[Sn(CH2N5)(OH)(H2O)2] in water, distorted seesaw, singlet, ligand bound by 1 ring N; ligand, in any protonation state: 5-aminotetrazolate / ωB97M-V/SMD//B3LYP-D4 with no outer waters / Wiberg bond order from Sn to the ligand's ring N: 0.47 / Wiberg bond order from Sn to hydroxide: 0.64 / lowest Wiberg bond order from Sn to water: 0.20 / highest Wiberg bond order from Sn to water: 0.21